DFT results

O at the Σ13 (431)[-111] symmetric tilt grain boundary in fcc Cu (energetically preferred interstitial position, 0.98 nm² of boundary area per solute atom) was studied in r2SCAN (remark: this method missed its lab check), where its energy of the segregated solute minus that of the solute on an interstitial site in bulk Cu equals -1.06 eV.
Within PBEsol, interfacial O in the Cu(111)/N-TiN(111) coincidence interface (N-terminated TiN) (Γ = 1/0.66 atoms/nm², 4:3 interface supercell, twisted by 30°, TiN lattice strained -2.4% and -2.4%) (remark: not checked against measurements; an idealized interface, with no sites tried inside the TiN) is found to have an E_seg at the most stable segregation site, relative to an interstitial site in bulk Cu (negative if bound) of -0.35 eV.
interfacial H in the Cu(111)/TaN(111) coincidence cell (rocksalt TaN terminated by Ta) (Γ = 1/0.72 atoms/nm², 13:9 interface supercell, twisted by 13.9°, TaN lattice strained -2.3% and -2.3%) was studied in r2SCAN (remark: not checked against measurements; an idealized interface, with no sites tried inside the TaN; the partner has distorted), where its E_seg at the most stable segregation site, relative to an interstitial site in bulk Cu (negative if bound) equals -0.63 eV.